Calculated properties

bare (111)-oriented iridium surface, surface Ir atom (bonded to 9 Ir, and to Si of the adsorbate; 0.1 Å above the adsorbate-free surface's top heavy atom) beside reacted SiMe2Cl2 (split into C2H6ClSi (on Ir) and Cl (on Ir)), coverage 0.98 × 10¹⁴ cm⁻² by r²SCAN on r²SCAN+rVV10 geometries (remark: other products may be lower) -> initial-state Bader charge of Ir (no core hole) -0.63 e, Bader charge of Ir with the core hole (hole charge included) -0.73 e
single Ir atom on suspended graphene with a one-ring pore (six C atoms removed) and O substituted at its 6 rim sites, at its landing site by r²SCAN+rVV10 -> electrons lost by Ir according to Bader charge analysis 0.04 e, m$_{Hirshfeld}$(Ir) 0.98 μB, total spin moment of the cell 1 μB, minimum Ir–C distance 2.00 Å
one Ir atom on free-standing monolayer 1H-MoSe2 with two neighbouring empty Se columns, where it lands by r²SCAN+rVV10 -> electrons lost by Ir according to Bader charge analysis -0.39 e, m$_{Hirshfeld}$(Ir) 0.22 μB, total spin moment of the cell 1 μB, minimum Ir–Mo distance 2.37 Å, minimum Ir–Se distance 2.53 Å
Cu (Fm-3m), cleavage through a sheet of Ir on Cu sites in the (111) plane, 4.52 Ir per nm² or 1 per 4 primitive cells of the plane, neutral cell, cut between atomic planes 2.06 Å apart, with Ir on the relaxed surface after cleaving by r2SCAN -> QTAIM atomic charge q(Ir) -0.65 e, minimum Ir-Cu distance 2.516 Å, z(Ir) − z(topmost host atom) -0.10 Å
Ta (tantalum) (Im$\bar{3}$m, No. 229), iridium on the tantalum sublattice at the γ$_{us}$ configuration for (110) slip by 1/2[1$\bar{1}$1] by r2SCAN -> net atomic charge of Ir from Bader analysis, site nearest the fault plane -1.96 e, shortest interatomic distance from Ir at the site adjacent to the fault plane (closest site) 2.714 Å, Bader charge of Ir far from the fault -1.98 e, shortest bond length of Ir in the bulk-like region away from the fault 2.821 Å, relaxation volume at a bulk-like site far from the fault plane -5.6 Å³
interstitial Ir in amorphous HfSiO$_{4}$, defect charge +3, energetically preferred site of each cell, arithmetic mean over cells by r2SCAN (remark: a learned potential made the glass) -> electrons lost by Ir according to Bader charge analysis 1.42 e, total spin moment of the cell 0.7 μB
Ir_Ru substitutional defect in amorphous Ru$_{50}$Zr$_{50}$, sample mean, one value per site by r2SCAN (remark: a learned potential made the glass) -> electrons lost by Ir according to Bader charge analysis -1.87 e, QTAIM atomic volume of Ir 24.1 Å³, atomic magnetic moment of Ir 0.0 μB, separation of the iridium atom from its closest neighbor 2.66 Å
Ir_Ni substitutional defect in amorphous Ni$_{55}$W$_{45}$, sample mean, one value per site by r2SCAN (remark: a learned potential made the glass) -> electrons lost by Ir according to Bader charge analysis -1.00 e, QTAIM atomic volume of Ir 16.9 Å³, atomic magnetic moment of Ir 0.0 μB, separation of the iridium atom from its closest neighbor 2.43 Å
an extra Ir atom in amorphous Ta39Al14N47, relaxed from the largest voids, mean over sites by r2SCAN (remark: a learned potential made the glass) -> atoms-in-molecules (AIM) charge on Ir at the saddle of the easiest diffusion jump -1.39 e, volume of the Bader basin of Ir at the easiest hop's saddle 23.5 Å³, magnetic moment of Ir at the saddle point of the lowest-barrier hop 0.0 μB, NN distance of Ir (saddle point, lowest-barrier hop) 2.28 Å
interstitial Ir in amorphous W$_{2}$C, relaxed from the largest voids, site-averaged by r2SCAN (remark: a learned potential made the glass) -> atoms-in-molecules (AIM) charge on Ir at the saddle of the easiest diffusion jump -0.58 e, volume of the Bader basin of Ir at the easiest hop's saddle 17.1 Å³, magnetic moment of Ir at the saddle point of the lowest-barrier hop 0.0 μB, NN distance of Ir (saddle point, lowest-barrier hop) 2.10 Å